First-principles data

formula, symmetry, theory, 5d-projected electron count per La site in the occupied bands, 4f-projected electron count per La site in the occupied bands, normalized first moment of the occupied La 4f projected density of states about the VBM [eV], 2p-projected electron count per B site in the occupied bands, 4p-projected electron count per Se site in the occupied bands, normalized first moment of the occupied Se 4p projected density of states about the VBM [eV]
monoclinic LaBSe₃, "P2₁/c, monoclinic", DFT-r2SCAN, 1.7, 0.2, -1.67, 2.3, 4.3, -2.66